Computed values

compound	space group	system	experimental value	functional	computed smallest direct gap [eV]
rubidium lead triiodide	Pm-3m	at 2 GPa	-	HSE06@PBE	0.873
Ag1 Na1 O1	I4/mmm	uniaxial strain ∥ [001]: -2%	-	HSE06@PBE	2.519
ordered Ba$_{0.5}$Ca$_{0.5}$F$_2$	P4/mmm	lattice parameters set to BaSrF$_4$ values	-	GW (G₀W₀@PBE)	9.211
InTe	-	sheet, on the lattice of InSe	-	HSE06@PBE	2.516
stannic oxide	P3$_2$21	-	SnO2 (P42/mnm): band gap 3.5 eV (approximate)	DFT-LDA	1.868
N4 Pb1 Si2	I-42d	-	-	HSE06@PBE	2.107
K2Zn6O7	P42/mnm	+0.75% biaxial strain in the (100) plane	-	HSE06 hybrid DFT	2.504
O9 Pb3 Ti2 Zr1	Pmm2	(010) biaxial strain, ε = +3%	-	HSE06 hybrid DFT	3.696
Ba1 Hf1 O6 Pb1 Zr1	Pmmm	uniaxial strain ∥ [010]: -2%	-	r2SCAN meta-GGA	4.088
LaYAl2O6	I-42m	-1.6% uniaxial strain along [100]	-	HSE06@PBE	5.353
Cd1 Se1 Te1 Zn1	Pmm2	(100) biaxial strain, ε = -2.4%	-	GW (G₀W₀@PBE)	1.263
cesium hexaiodostannate	Fm-3m	(110) biaxial strain, ε = +1%	-	HSE06@PBE	0.979
Br6 Cs2 In1 Y1	Fm-3m	-	-	r2SCAN+SOC	3.130
δ-HAlO$_2$	Pmn2$_1$	at 2.5 GPa	-	HSE06@PBE	7.713
Mg1 S1 Se1 Zn1	P3m1	-	-	PBEsol+SOC	1.722
B1 Ga2 In1 N4	P3m1	at 4 GPa	-	PBE0@PBE	2.783